Computed values

When Co3GaSc2 [P63/mmc, no. 194] is calculated with HISS (remark: doubtful: it relaxed to a cell whose proportions differ from the given one's by over 8%), the density of states within about 0.4 eV of the Fermi energy is 0.396 states/eV per atom.
When Sc_Y^{×} in OSc2Y2 [P4/mmm, no. 123] (supercell size: 30 atoms) is calculated with r2SCAN, the largest displacement of a host atom is 0.077 Å.
When the (1 0 0) surface plane of AlAu2Ba6 [Fmmm, no. 69] (11.4-Å-thick slab) is calculated with LDA, the density of states within about 0.2 eV of the Fermi energy is 0.877 states/eV per atom.
We ran r2SCAN on AgAu9Mg2 [P4/mmm, no. 123] and found that its a-axis length is 4.094 Å and its c-axis length is 12.41 Å.